{"formula": "OCCH₂CO(ads) → CH₂CO(ads) + CO(ads) on Ir(100)", "xc": "rev-vdW-DF2", "carbon–carbon distance in the transition structure (bond being broken) [Å]": 2.15, "magnitude of the TS imaginary frequency with the slab atoms held fixed [cm-1]": 400, "net Bader charge of the adsorbate at the transition state [e]": -0.49, "ZPVE correction to the forward barrier height [eV]": -0.07}
{"formula": "the reaction CH3C(CH)N* → CH3CN* + CH* on Ni/Si-terminated NiSi(010) (axes b < a < c)", "xc": "rev-vdW-DF2", "remark": "the barrier may be too low, as DFT didn't follow the whole path", "carbon–carbon distance in the transition structure (bond being broken) [Å]": 2.10, "magnitude of the TS imaginary frequency with the slab atoms held fixed [cm-1]": 226, "net Bader charge of the adsorbate at the transition state [e]": -2.34, "ZPVE correction to the forward barrier height [eV]": -0.08}